DFT results

* Y4Ni2SiGe3 in Cm: PBEsol mean interatomic distance between silicon and its 2 nearest neighbouring atoms 2.461 Å, mean interatomic distance between germanium and its 2 nearest neighbouring atoms 2.429 Å
* triclinic ordered Ru₂Si₀.₇₅Ge₂.₂₅ in P1: r2SCAN mean interatomic distance between silicon and its 2 nearest neighbouring atoms 2.377 Å
* monoclinic La₂Ba₂Si₃Ge in Cm: r2SCAN mean interatomic distance between silicon and its 2 nearest neighbouring atoms 2.481 Å, mean interatomic distance between germanium and its 2 nearest neighbouring atoms 2.536 Å